Relaxed structures from a DFT study of an N vacancy near the interface of SiO2 on the polar faces of Al0.25Ga0.75N

They can include metastable forms and reference structures, such as a clean host or a free molecule. Learned potentials proposed many of the starting structures, and made any amorphous part.

A reaction's end (Al20Ga59H7N74O73Si33, charge +2), relaxed in HSE06:
266
Lattice="11.4786 0 0 -0.4415 11.4701 0 0.8757 -0.6175 24.9292" pbc="T T T"
N 8.504 7.176 0.498
N 2.313 8.832 0.477
N 4.633 11.062 0.618
N 9.417 4.155 0.713
N 0.172 6.442 0.735
N 5.43 7.93 0.715
N 6.247 4.888 0.779
N 3.302 5.711 0.755
N 1.9 0.412 0.903
N 7.234 1.904 0.905
N 1.05 3.391 0.89
N 10.77 9.562 0.871
N 7.795 10.316 0.874
N 10.386 1.132 0.961
N 4.146 2.692 0.991
Ga 10.303 7.71 1.236
Ga 4.104 9.298 1.226
Ga 3.76 0.845 1.33
Ga 8.04 5.408 1.25
Ga 1.931 7.032 1.28
Ga 7.23 8.507 1.311
Al 1.068 10.063 1.292
Ga 6.805 0.079 1.357
Ga 9.027 2.392 1.417
Ga 11.167 4.698 1.354
Al 5.028 6.173 1.39
Al 9.499 10.853 1.447
Al 0.607 1.65 1.477
Ga 5.919 3.17 1.528
Ga 2.803 3.971 1.455
N 10.287 7.724 3.229
N 4.117 9.232 3.247
N 1.117 9.99 3.228
N 6.786 0.087 3.323
N 3.742 0.86 3.327
N 11.184 4.694 3.31
N 8.05 5.455 3.253
N 5.015 6.224 3.297
N 1.983 7.016 3.281
N 7.171 8.486 3.272
N 9.457 10.796 3.33
N 0.647 1.642 3.353
N 8.993 2.408 3.371
N 2.826 3.995 3.408
N 5.917 3.206 3.457
Ga 1.969 0.328 3.887
Ga 10.341 1.123 3.928
Ga 9.402 4.217 3.923
Al 6.335 4.99 3.912
Al 3.274 5.759 3.915
Ga 0.175 6.487 3.876
Ga 8.526 7.227 3.891
Al 5.436 7.993 3.865
Al 2.395 8.761 3.889
Ga 10.795 9.502 3.86
Ga 7.673 10.272 3.913
Ga 4.588 11.02 3.919
Ga 7.232 1.868 3.961
Ga 4.133 2.65 3.972
Ga 1.037 3.439 3.952
N 6.342 5 5.815
N 3.244 5.768 5.833
N 5.426 8.031 5.79
N 2.412 8.745 5.831
N 10.79 9.522 5.821
N 1.969 0.348 5.87
N 10.348 1.115 5.879
N 7.22 1.838 5.906
N 1.004 3.449 5.898
N 9.452 4.224 5.883
N 0.195 6.46 5.868
N 8.536 7.261 5.855
N 7.636 10.317 5.887
N 4.612 11.01 5.913
N 4.131 2.648 5.98
Ga 9.011 2.403 6.436
Ga 5.961 3.21 6.433
Ga 2.772 3.987 6.436
Al 11.19 4.708 6.449
Al 1.931 6.993 6.422
Al 4.151 9.248 6.441
Ga 9.445 10.784 6.44
Al 6.784 0.094 6.476
Ga 3.724 0.817 6.516
Ga 0.636 1.63 6.471
Ga 8.097 5.483 6.504
Ga 5.024 6.258 6.495
Ga 10.313 7.756 6.452
Ga 7.187 8.515 6.487
Ga 1.063 10.031 6.451
N 11.196 4.673 8.345
N 1.93 6.97 8.345
N 6.748 0.13 8.389
N 0.695 1.591 8.439
N 9.011 2.389 8.365
N 5.937 3.265 8.388
N 2.802 3.949 8.408
N 10.282 7.787 8.409
N 4.178 9.222 8.366
N 1.072 10.098 8.434
N 9.449 10.775 8.387
N 8.05 5.465 8.469
N 5.058 6.247 8.518
N 7.135 8.492 8.463
Al 4.183 2.807 8.748
Ga 0.108 6.476 8.93
Ga 2.383 8.767 8.919
Ga 10.321 1.1 8.967
Ga 7.257 1.927 8.999
Ga 1.031 3.409 9.042
Ga 9.42 4.176 8.991
Ga 3.271 5.719 9.036
Ga 7.669 10.284 8.993
Ga 4.561 11.01 8.998
Al 1.899 0.332 9.092
Al 6.348 4.976 9.126
Ga 8.521 7.258 9.097
Ga 10.771 9.54 9.091
Al 5.436 8.007 9.153
H 5.136 1.75 10.199
N 4.393 2.383 10.519
N 10.322 1.117 10.867
N 9.413 4.104 10.902
N 0.132 6.502 10.859
N 2.358 8.703 10.854
N 7.71 10.29 10.909
N 2.015 0.406 11.018
N 7.287 1.911 10.966
N 0.976 3.333 11.007
N 8.529 7.255 11.04
N 4.534 11 10.999
N 6.305 4.929 11.106
N 3.163 5.731 11.058
N 5.339 8.065 11.145
N 10.839 9.595 11.094
Al 1.84 6.994 11.166
Ga 6.82 0.097 11.497
Al 9.05 2.365 11.541
Ga 11.124 4.711 11.506
Ga 3.801 0.93 11.629
Al 0.543 1.541 11.573
Ga 5.914 3.103 11.634
Ga 1.182 10.049 11.632
Ga 9.438 10.839 11.566
Ga 8.171 5.426 11.653
Ga 10.315 7.76 11.75
Ga 7.217 8.549 11.682
Al 3.947 9.316 11.651
Ga 2.498 4.105 11.818
Ga 4.978 6.225 11.821
O 4.999 1.986 12.981
H 3.139 3.453 13.022
O 2.645 9.788 13.097
O 11.722 0.918 13.17
O 9.347 2.136 13.225
O 11.471 5.107 13.243
O 6.927 -0.04 13.269
O 8.798 5.263 13.326
H 10.542 7.842 13.267
O 7.495 8.939 13.443
O 4.961 5.99 13.624
O 9.066 11.046 13.7
Si 10.303 1.072 13.954
Si 7.471 10.428 14.033
Si 10.158 5.225 14.185
O 3.253 7.688 14.515
Si 5.173 2.268 14.627
O 6.376 3.38 14.701
Si 2.983 9.267 14.671
Si 4.09 6.348 14.938
O 4.383 10.015 14.881
O 3.701 2.745 15.079
O 10.193 3.971 15.184
O 2.929 5.219 15.157
O 10.142 6.526 15.169
O 5.539 0.994 15.513
O 10.63 1.433 15.483
O 6.888 10.501 15.545
O 1.152 3.199 15.689
Si 2.665 3.756 15.814
O 7.76 5.582 15.803
O 1.889 9.506 15.82
Si 5.333 10.902 15.849
Si 11.064 2.924 16.017
Si 7.117 4.079 16.002
O 4.965 6.579 16.311
Si 8.957 6.644 16.254
O 8.656 8.24 16.479
O 10.933 9.623 16.633
O 8.122 3.017 16.68
O 5.898 4.285 17.047
Si 0.969 9.363 17.175
Si 9.481 9.364 17.33
O 4.831 10.564 17.329
O 2.997 3.817 17.358
O 10.589 3.041 17.563
Si 5.56 5.759 17.628
O 8.619 10.714 17.589
O 9.443 6.132 17.706
O 1.082 7.906 17.915
Si 9.025 2.95 18.042
O 1.437 10.511 18.233
O 6.903 6.268 18.422
O 4.393 5.611 18.719
O 8.817 1.563 18.81
Si 3.129 4.595 18.751
O 9.871 8.887 18.828
Si 8.461 0.003 18.915
Si 8.401 5.757 18.89
Si 4.914 10.977 18.898
O 8.526 4.142 19.029
O 1.822 5.514 18.978
O 6.895 -0.151 19.12
O 4.501 0.868 19.128
Si 1.371 7.037 19.284
Si 1.684 -0.403 19.761
O 3.389 3.396 19.781
O 4.432 9.695 19.781
O 2.108 1.142 19.969
O 2.595 7.774 20.031
Si 3.587 1.825 20.084
O 8.883 6.471 20.248
Si 9.944 9.821 20.163
O 8.661 10.78 20.229
O 11.189 10.836 20.17
O 11.553 6.869 20.259
Si 3.259 9.074 20.72
O 2.134 10.228 20.811
Si 10.155 7.105 21.031
O 10.005 8.697 21.301
O 4.335 1.885 21.511
O 5.8 -0.244 22.105
O 3.64 8.645 22.246
O 10.068 6.448 22.541
Si 5.249 1.167 22.608
O 6.142 8.64 23.201
O 5.367 4.204 23.258
O 11.481 4.294 23.314
O 1.565 7.313 23.286
O 6.437 1.945 23.396
O 10.218 1.919 23.419
O 8.79 4.107 23.43
O 2.768 4.693 23.383
O 7.396 6.255 23.422
Ga 6.034 10.382 23.534
O 8.218 -0.562 23.617
O 1.566 0.876 23.553
O 4.676 6.616 23.584
O 8.736 8.328 23.594
Si 2.718 8.373 23.568
Ga 7.027 3.714 23.741
Ga 1.21 5.57 23.699
Si 8.955 6.74 23.68
O 2.04 9.861 23.716
O 10.353 10.342 23.667
O 4.147 0.658 23.764
Si 10.222 3.464 23.821
Ga 11.296 0.588 23.897
Si 4.216 5.076 23.876
Si 6.153 7.236 23.864
Si 8.878 9.85 24.029
Si 2.741 -0.056 24.068
H 8.068 1.263 24.81
H 1.96 2.754 24.795
H 11.593 9.046 24.781
H 5.118 2.111 24.906
